{"formula": "alpha-cristobalite SiO₂ (101) surface, single silanol coverage 4.9 /nm²", "case": "reaction O-Zr(C5H5)(NMe2)2* + H2O → O-Zr(C5H5)(NMe2)(OH)* + HNMe2 (co-reactant's ligand exchange; following O-H* + ZrCp(NMe2)3 → O-Zr(C5H5)(NMe2)2* + HNMe2; the grafted Zr is bonded to one O of the surface), 1.63 nm² slab cell", "xc": "r²SCAN+rVV10", "lower bound on the size of the imaginary frequency along the reaction coordinate at the TS [cm⁻¹]": 42}